Computed values

formula & symmetry & case & method & remark & result \\
\hline
2H-MoSe2 & P63/mmc, hexagonal & Ti at an interstitial site & HSE & this charge state isn't settled & distance from the Ti atom to its nearest neighbour, Se (charge +2) 2.59 Å; distance from the Ti atom to its nearest neighbour, Se (charge 0) 2.58 Å; distance from the Ti atom to its nearest neighbour, Se (charge -1) 2.58 Å \\
Ti/2H-WSe2 (adatom on a free-standing monolayer, εxx = εyy = +4%) & - & - & HSE & the same atoms are lower as another defect; a carrier spreads over the cell; such sites, shapes and spins missed their lab check & distance from the Ti atom to its nearest neighbour, Se (charge 0) 2.57 Å; height of the Ti atom above the sheet's outer atomic plane (charge 0) 1.49 Å; Bader charge of the Ti atom (charge 0) 1.07 e \\